First-principles data

Crystal & Space group & Case & Theory & Remark & Result \\
\hline
NbN & P-6m2 & F trapped at a vacancy of N, F next to 6 Nb and 8 N, including the vacancy's formation, F taken from HF with release of H2, removed N referred to the pure element & r²SCAN+rVV10 on rescaled r²SCAN geometries & not checked against measurements & heat of solution without zero-point correction 4.11 eV; solution energy with zero-point vibrational energy (ZPVE) evaluated at the r2SCAN level 4.06 eV \\
Nb4 cluster adsorbed on the clean (-111) surface of monoclinic HfO$_{2}$ & - & lowest form found, unreacted with the surface & PBEsol & the same calculation in r2SCAN+rVV10 missed its lab check; the program warned about an electronic state & average binding energy per atom of the supported cluster, free-atom reference (positive = bound) 5.56 eV \\
bare GaN(10-10) & - & ordered monolayer of the sulfonic acid C8H18O3S (R-SO3H → RSO3* + H*, R = octyl, H* on a surface anion), 3.04 molecules per nm², 1 per cell & optB88-vdW on rev-vdW-DF2 geometries & this kind of calculation missed its lab check; such changes were mostly too negative & coating-induced vacuum level shift without band bending -0.42 eV \\
non-crystalline AlN & - & one Ar atom, at one cell's bottleneck, in a ring of 6 Al and 6 N atoms, centred 1.68 Å from the nearest atom of the undisturbed glass, closest contact Ar to N 2.36 Å & r²SCAN on r²SCAN+rVV10 geometries & not checked against measurements; a learned potential made the glass; bonds of the glass change; a lower path may be missing & permeation barrier (highest point on the lowest-barrier path through the glass, relative to the free gas) 7.75 eV; percolation barrier for diffusion through the glass, measured from the deepest site 4.10 eV \\
alpha-alumina & - & carbon incorporated on the aluminum sublattice neighboring lanthanum incorporated on the aluminum sublattice, charge -2, spin 1/2, about C1 symmetry, nucleus: Al with 6 O at 1.78 to 2.05 Å, 2.8 Å from the atom with the most spin & HSE06 & - & ²⁷Al quadrupolar coupling constant -4.74 MHz; quadrupolar asymmetry parameter η$_{Q}$ 0.84; integrated spin magnetization in the atom's Voronoi volume 0.010 electrons; integrated s spin density inside the atomic PAW sphere 0.004 electrons; p-orbital spin population in the atom's PAW sphere 0.006 electrons; N$_{d}$↑ − N$_{d}$↓ in the atom's PAW sphere 0.002 electrons \\
Al3 Os2 & I4/mmm, No. 139 & substrate-free layer, 0.44 nm thick, parallel to the (110) plane, 2 atomic layers & RPBE on rescaled r²SCAN geometries & - & density of states at the Fermi level 0.772 states/(eV atom) \\
protonolysis reaction Ti(CH$_{3}$)Cl$_{3}$ + HN(CH$_{3}$)$_{2}$ → Ti(N(CH$_{3}$)$_{2}$)Cl$_{3}$ + CH$_{4}$ in the gas phase & - & - & ωB97M-V//ωB97X-D3(BJ) & - & Eckart transmission coefficient for the highest-energy transition state at 100 °C 7.7; Eckart transmission coefficient for the highest-energy transition state at 200 °C 3.1; Eckart transmission coefficient for the highest-energy transition state at 300 °C 2.1; Eckart transmission coefficient for the highest-energy transition state at 400 °C 1.7 \\
the aqueous cleavage of the Si-Si bond of SiF3-SiH2OH (a cluster model of silicon) by HF & - & 3 further explicit waters, etchant at 1 mol/L, associative path & ωB97M-V/C-PCM//B3LYP-D4 & this method missed its lab check; the change with temperature is unreliable & log10 of the pseudo-first-order Eyring rate constant per bond in s⁻¹ at 80 °C and 1 mol/L etchant -2.3 \\
interface-adjacent O vacancy for o-Hf$_{0.5}$Zr$_{0.5}$O$_{2}$(100) on a-Al$_{2}$O$_{3}$ & - & 4.6 Å into the orthorhombic Hf0.5Zr0.5O2 from interface 2, at a site bonded to 1 Hf + 2 Zr & HISS & one site in one model; shallow levels aren't counted & lowest-energy charge state with the Fermi level at the valence-band maximum of orthorhombic Hf$_{0.5}$Zr$_{0.5}$O$_{2}$ 2 e; favoured charge state with the Fermi level at the conduction band edge of orthorhombic Hf$_{0.5}$Zr$_{0.5}$O$_{2}$ -2 e \\
clean Si(001)-2×1, strained by +3.0% in its plane & - & neutral C atom on Si's site, 2.51 nm² cell & HSE06-D3(BJ)//r²SCAN+rVV10 & r2SCAN+rVV10 missed its lab check; a bare dimer is flat rather than buckled in some state; its electronic state is in doubt; on this stretched face a flat dimer may be lower & segregation energy from the ninth atomic layer to the top atomic layer (negative if favourable) -1.12 eV; E$_{seg}$ (9th → 2nd atomic layer), negative when favorable -0.48 eV; energy to move the atom from the ninth to the third atomic layer in the trough between dimer rows, negative if favourable 0.46 eV; E$_{seg}$ (9th → 3rd atomic layer, beneath a dimer row), negative when favorable -0.73 eV; segregation energy L9 → L4 (between dimer rows), negative if segregation is favoured 0.34 eV; segregation energy from the ninth atomic layer to the fourth atomic layer (under a dimer row), negative if favorable -0.93 eV \\
α-quartz silica & - & aluminum incorporated on the silicon sublattice neighboring zirconium incorporated on the silicon sublattice, charge 0, spin 1/2, about C1 symmetry, nucleus: Zr with 4 O at 1.90 to 2.03 Å, part of the defect, 2.03 Å from the atom with the most spin & DD-PBE0 on HSE06 geometries & HSE06, which gave the structure, may spread the hole too far & ⁹¹Zr quadrupole coupling constant C$_{Q}$ -19.3 MHz; integrated spin magnetization in the atom's Voronoi volume -0.004 electrons \\
initially bare NiSi(010), in the setting Pnma, whose b is the shortest axis, after adsorbing 3.5 N per nm² & - & reaction NH3(g) → N(surface) + 3/2 H2(g), 1.13 nm² cell & RPBE//r²SCAN+rVV10 & not checked against measurements; a rebuilt layer, which a real surface needn't reach; the starting surface has a lower form & coverage-averaged reaction energy, 0 → this coverage 0.35 eV \\
bare Cu(111) & - & C atom (bonded to 3 H and N) of intact adsorbed HNEtMe, coverage 1.14 per nm² & RPBE ΔSCF on r²SCAN+rVV10 geometries & its lab check passed, but had no case like this & C 1s binding energy (referenced to the Fermi level, calibrated to one measured line) 285.81 eV \\
amorphous In-Ga-Zn oxide (In:Ga:Zn = 10:1:1) & - & O atom (bonded to 3 In; 2.76 Å from the defect) at interstitial H (charge +1; as a hydroxyl; nearest metals In at 2.7 Å, In at 2.7 Å, In at 2.7 Å, In at 3.2 Å and In at 3.2 Å) & LAK on r²SCAN geometries & such values missed their lab check; a learned potential made the glass; the structure isn't a minimum in HSE06 & nuclear quadrupole coupling constant C_Q of ¹⁷O 4.16 MHz \\
4H-SiC (P63mc) doped with cadmium to 3.0×10²¹ cm⁻³ (6.25% of the silicon sites) & - & periodic array of neutral dopants, site beside 4 C (hexagonal), at the undoped r2SCAN lattice, site symmetry 3m, no spin-orbit coupling & r²SCAN & not checked against measurements; another form is close in energy, and other methods may prefer it; one dopant per cell can't show mixed charge states & number of mobile carriers per dopant in the bands of the host 0.00 \\
HfO$_{2}$/SiO$_{2}$ on Si$_{0.5}$Ge$_{0.5}$(001) pseudomorphically strained to Si & - & Si atom (bonded to 3 Ge at 2.36 to 2.38 Å and 1 Si at 2.38 Å; 5.5 Å from the defect's centre; 6.0 Å into the Si0.5Ge0.5 from the Si0.5Ge0.5/SiO2 interface at the channel's upper face) at interstitial H (charge +1; 8.1 Å into the Si0.5Ge0.5 from the Si0.5Ge0.5/SiO2 interface at the channel's lower face) in a stack & r²SCAN ΔSCF on HSE06 geometries & atoms' shifts narrowly missed their lab check; one small model of the interface; the alloy is an ordered stand-in; includes a wider rearrangement of the stack; atoms move off their sites; the frozen core made Si's shifts 12% too large in test molecules & Si 2p CLS vs. the mean BE in the defect-free Si$_{0.5}$Ge$_{0.5}$ interior 0.20 eV \\
non-crystalline In-Ga oxide of metal composition In:Ga = 1:2 & - & O atom (neighbours Ga at 1.81 Å (which has 4 O), In at 2.08 Å (5 O), In at 2.26 Å (5 O); 2.54 Å from the defect) at an O vacancy (charge 0; the missing O was bonded to 2 In and 1 Ga; nearest metals Ga at 1.5 Å, In at 1.8 Å, In at 2.3 Å, Ga at 3.4 Å and Ga at 3.4 Å) & LAK ΔSCF on r²SCAN geometries & not checked against measurements; a learned potential made the glass & ΔBE(O 1s) relative to the O mean in the defect-free film -0.48 eV \\
HF$_{2}$⁻ attack on an In(OH)$_{2}$(H$_{2}$O)-OIn(OH)$_{2}$(H$_{2}$O) cluster representing In$_{2}$O$_{3}$ with In–O bond rupture in aqueous medium & - & 3 further explicit waters, etchant at 1 mol/L, a path on which the metal first binds the new group & PBE0-D3(BJ)/SMD//B3LYP-D4 & this method missed its lab check; includes the metal's uptake of water; the metal may hold too few waters; forms with a further bridge, which can be much lower, were left out & Gibbs free energy of the reactant complex relative to the separated reactants at 25 °C -48.2 kJ mol⁻¹; free energy of TS1 (forming In-F, breaking In-O) relative to isolated reactants at 25 °C -11.4 kJ mol⁻¹; G$_{rel}$ of the 1st intermediate (intact bond, new metal-bound group other than H2O, T = 25 °C, referenced to separated reactants) -64.1 kJ mol⁻¹ \\
ferroelectric LiNbO3 & R3c & Na on Li's site & DD-RSH-CAM & a charge may not be stable & (0/1−) acceptor level below the conduction band 0.56 eV \\
B on Ta's site in amorphous Ta4N5 & - & mean over sites & PBEsol on r²SCAN geometries & not checked against measurements; a learned potential made the glass; some hops differ from the host atom's; only 1 site gave a value; sites were chosen for an easy hop of the host's atom & vacancy binding energy, E$_{b}$, with a neighbouring Ta vacancy (positive if attractive) 0.33 eV; ΔE$_{a}$ vs Ta self-diffusion, vacancy hop (barrier difference − binding) -0.40 eV \\
otherwise clean (110)-oriented GaSb surface & - & reaction H* + H* → H2(g) (recombinative desorption) at two top atoms that face each other across a trough (Ga-H and Sb-H), 1.58 nm² cell & transition-state theory on r²SCAN+rVV10 & this method missed its lab check on barriers & decadic logarithm of the kinetic constant for passing over the barrier, k in s⁻¹, at 400 °C 8.6; decadic logarithm of the kinetic constant for passing over the barrier, k in s⁻¹, at 550 °C 9.4; decadic logarithm of the kinetic constant for passing over the barrier, k in s⁻¹, at 700 °C 9.9 \\
non-crystalline In-Ga oxide of metal composition In:Ga = 2:1 & - & Ga atom (with a share of the trapped electrons; neighbours O at 1.88, 1.90 and 1.94 Å; nearest metal Ga at 2.55 Å; 1.68 Å from the defect) at an O vacancy (charge 0; the missing O was bonded to 2 In and 2 Ga; nearest metals Ga at 1.6 Å, Ga at 1.7 Å, In at 2.6 Å, In at 2.8 Å and Ga at 3.4 Å) & r²SCAN & a learned potential made the glass; includes a lasting rearrangement of the glass & Δn$_{s}$ in the atomic sphere relative to the same atom without the defect 0.09 \\
the reaction TiBr4(g) + 6 SiH2I2(g) → TiSi2(s) + 4 SiBrI3(g) + 6 H2(g) & - & - & rev-vdW-DF2 & this method missed its lab check, putting depositions too far uphill & electronic energy change of the reaction, ΔE -0.14 eV; Gibbs reaction energy at 200 °C, all gases at 1 bar each -1.35 eV; Gibbs reaction energy at 300 °C, all gases at 1 bar each -1.56 eV; Gibbs reaction energy at 400 °C, all gases at 1 bar each -1.79 eV \\
alpha-quartz germanium dioxide & - & nitrogen incorporated on the oxygen sublattice neighboring nitrogen incorporated on the oxygen sublattice, charge -1, spin 1/2, about C1 symmetry, nucleus: Ge with 3 O at 1.74 to 1.76 Å and 1 N at 1.81 Å, 1.81 Å from the atom with the most spin & HSE06 & this charge is never the stable one; the isotropic part lacks core polarization & a$_{iso}$(⁷³Ge) 21.6 MHz; b(⁷³Ge) (hyperfine tensor with A∥ = a + 2b) -0.56 MHz \\